Computed values

formula & space group & case & theory & remark & result \\
\hline
CH3NCCH2 adsorbate on Ru/Si-terminated RuSi(110) in the CsCl structure & - & - & rev-vdW-DF2 & - & ΔE_ZPE upon adsorption 0.09 eV; total net Bader charge summed over the adsorbate atoms -1.44 e; adsorbate-induced work function change, one adsorbate per 0.97 nm² -0.70 eV; highest adsorbate normal-mode frequency (harmonic approximation) 3112 cm^-1 \\
transition state for the gas-phase protolysis reaction TaCl5 + H2O2 → Ta(OOH)Cl4 + HCl & - & via the spin-singlet route & ωB97X-D3(BJ) & - & distance between the Ta and Cl atoms of the bond being broken 2.69 Å; Ta-Cl Mayer bond order (breaking bond) 0.48; distance between the H and O atoms of the bond being broken 1.40 Å; H-O Mayer bond order (breaking bond) 0.23; bond-forming Ta···O distance 2.04 Å; forming-bond Ta-O Mayer BO 0.84 \\
clean TiN(100) surface & - & ordered monolayer of the carboxylic acid C9H18O2 (R-COOH → RCOO* + ½ H2, R = octyl), packing density 4.48 molecules/nm², 2 per supercell & rev-vdW-DF2 & not checked against measurements & monolayer formation energy per molecule from the uncoated substrate and the vapor (negative values favorable) -2.90 eV; SAM formation energy per area vs the unfunctionalized surface and gas-phase precursor (favorable when negative) -13.0 eV/nm²; substrate work function before coating 3.19 eV \\
the gas-phase reaction Ru(EtCp)(dmpd) + Si(OH)(NH2)3 → Ru(OSi(NH2)3)(EtCp) + Hdmpd & - & second reactant: a molecular model of a silanol on nitride; surface modeled: silicon nitride; Hdmpd: 2,4-dimethyl-1,3-pentadiene, dmpd: 2,4-dimethylpentadienyl & ωB97X-D3(BJ) & - & activation entropy at 298 K and 1 bar relative to the separated reactants on the singlet surface -198.8 J/(mol K); ΔE_ZPE (singlet TS minus separated reactants) -10.1 kJ/mol \\
Si-I & - & Zn_Si–Zn_Si center, charge +1, spin 1/2, about C2h symmetry, nucleus: Si with 3 Si at 2.34 to 2.36 Å and 1 Zn at 2.37 Å, with the most spin, mean of 2 alike & r2SCAN on HSE06 geometries & probably depends on the cell's size; sensitive to the k-mesh & atomic spin population (Voronoi partitioning) 0.087 electrons \\
NiAl (CsCl prototype), Σ3 (112)[1-10] symmetric tilt grain boundary, Mo on Al site & - & site of lowest segregation energy, one solute atom per 0.80 nm² & r²SCAN & - & nearest Ni neighbour distance from the Mo solute 2.48 Å; nearest Al neighbour distance from the Mo solute 2.54 Å; Bader charge of the molybdenum solute 0.03 e; Hirshfeld magnetic moment of the molybdenum solute 0.00 Bohr magnetons; Voronoi volume of the Mo solute 12.5 Å^3 \\
SiO2 glass & - & one He atom, single-cell bottleneck in a ring containing 9 silicon and 9 oxygen atoms, center-to-nearest-atom distance 2.63 Å in the pristine glass, closest approach 2.66 Å between He and O & r2SCAN+rVV10 & a learned potential made the glass & distance covered in the barrier-crossing hop 3.9 Å; maximum net displacement of a glass atom in the jump over the barrier 0.0 Å; saddle-point energy of that single hop relative to its higher-energy endpoint (lower-precision settings) 0.03 eV; saddle-point energy of that single hop relative to its lower-energy endpoint (lower-precision settings) 0.05 eV \\
amorphous In-Ga-Zn oxide (In:Ga:Zn = 4:1:1) & - & O atom (bonded to 2 In and 2 Zn at 1.91 to 2.28 Å), defect-free, quenched sample 4 & HSE06 on r2SCAN geometries & such values missed their lab check; a learned potential made the glass & NQCC C_Q for ¹⁷O 2.09 MHz \\
threefold-coordinated Si atom with one dangling bond and three Si neighbours, near the interface between HfSiO4 and Si(001) & - & 0.5 Å into the Si from interface 2, the lower (001) face of Si against HfSiO4, total charge +1, reaction: Si-H + H on an anion → bare Si + H2 & HSE & one path at one site in one model; the H2 is bound to the site; this method missed its lab check & reverse energy barrier 0.06 eV \\
monoclinic HfZrO4 & Pc & V_Zr–V_O center, polar orthorhombic polymorph, (001) planes occupied alternately by hafnium and zirconium, net charge -1, electron spin 1/2, at the oxygen position averaging 2.11 Å from 1 Hf and 2 Zr, symmetry close to C1 & PBEsol on HSE06 geometries & this charge is never the stable one & sum of Hf atomic spin populations -0.02 electrons; sum of O atomic spin populations 1.02 electrons; sum of Zr atomic spin populations 0.00 electrons \\
the reactant complex of the gas-phase reaction NH3 + cyclo[OSiH2OSiH2] → NH2SiH2OSiH2OH & - & singlet; second reactant: a molecular model of a siloxane ring of two Si; surface modeled: silica & ωB97X-D3(BJ) & - & H–N distance (bond broken in the reaction) 1.02 Å; Mayer bond order of the H–N bond broken in the reaction 0.98; Si–O distance (bond broken in the reaction) 1.70 Å; Mayer bond order of the Si–O bond broken in the reaction 0.99; d(H–O) for the bond formed by the reaction 2.66 Å; H-O Mayer bond order (bond formed by the reaction) 0.00 \\
hydroxylated m-ZrO2(-111) with 4.5 bridging OH/nm² & - & tricarbonyl(trimethylenemethane)ruthenium adsorbed on a full inhibitor layer of acetic acid (bound by AcOH + OH* → C2H3O2* + H2O; 4.5 per nm²), surface cell area 1.33 nm², p = 10 Pa & transition-state theory on rev-vdW-DF2//r2SCAN+rVV10 & not checked against measurements; with estimated vibrations & log10 θ_eq of the intact molecule at 250 °C, neglecting reactions -8.4 \\
a free-standing (001) film of 6 cation layers cut from β (C2/m) Ga2O3 & - & indexed on a 12.2 × 3.0 × 5.8 Å cell, 2×1 cell, with 4 HF taken up on each face per 37 Å² cell & r2SCAN on r2SCAN+rVV10 geometries & not checked against measurements; some molecules are loosely bound and turn easily; sensitive to the arrangement of H & vacuum-level difference ΔE_vac between the two sides (absolute value) 0.01 eV \\
amorphous indium gallium zinc oxide with an atomic ratio of In:Ga:Zn = 10:1:1 & - & O atom (neighbours In at 2.07 Å (which has 5 O), In at 2.12 Å (5 O), In at 2.16 Å (5 O); 2.6 Å from the defect) at an O vacancy (charge +2; the missing O was bonded to 3 In and 1 Zn; nearest metals Zn at 2.3 Å, In at 2.3 Å, In at 2.4 Å, In at 2.7 Å and Zn at 3.1 Å) & r2SCAN with half a core hole & such values missed their lab check; a learned potential made the glass & O K-edge absorption onset shift relative to the same atom without the defect -0.02 eV; O K-edge absorption centroid shift relative to the same atom without the defect 0.13 eV \\
TlMo6Se8 & R-3 & r2SCAN structure & r2SCAN with spin–orbit coupling & - & mean Fermi velocity v_F 1.48 ×10⁵ m/s \\
a Si dangling bond (backed by two O and one Si) near the interface of SiO2 on Si0.75Ge0.25(110) strained to Si & - & 1.4 Å into the amorphous SiO2 from interface 1, total charge 0, reaction: Si• + HCl → Si-Cl + H & LC-ωPBE + transition-state theory with a kT/h prefactor & one path at one site in one model; not checked against measurements & log10 of the forward rate constant (s⁻¹) from the ZPE-corrected barrier at 125 °C 3.7; log10 of the forward rate constant (s⁻¹) from the ZPE-corrected barrier at 400 °C 7.7; log10(k_reverse [s⁻¹]) at 125 °C, incl. ZPE -1.2; log10(k_reverse [s⁻¹]) at 400 °C, incl. ZPE 4.8 \\